DFT results

1. cubic NiCaH<sub>3</sub> (Pm-3m), at the r2SCAN equilibrium geometry: LAK + Boltzmann transport with a constant mean free path (remark: not checked against measurements) transverse ordinary magnetoresistance Δρ/ρ<sub>0</sub> (three-axis mean, B × mean free path = 100 T·nm) 0.34 %, transverse ordinary magnetoresistance Δρ/ρ<sub>0</sub> (three-axis mean, B × mean free path = 1000 T·nm) 13 %, three-axis-averaged longitudinal orbital magnetoresistance at Bλ = 100 T·nm 0.058 %, three-axis-averaged longitudinal orbital magnetoresistance at Bλ = 1000 T·nm 0.91 %
2. orthorhombic CuZrGe (Pnma), r2SCAN-optimized geometry with lattice parameters b < a < c: LAK + Boltzmann transport with a constant mean free path (remark: not checked against measurements) transverse ordinary magnetoresistance Δρ/ρ<sub>0</sub> (three-axis mean, B × mean free path = 100 T·nm) 1.6 %, transverse ordinary magnetoresistance Δρ/ρ<sub>0</sub> (three-axis mean, B × mean free path = 1000 T·nm) 44 %, three-axis-averaged longitudinal orbital magnetoresistance at Bλ = 100 T·nm 0.99 %, three-axis-averaged longitudinal orbital magnetoresistance at Bλ = 1000 T·nm 27 %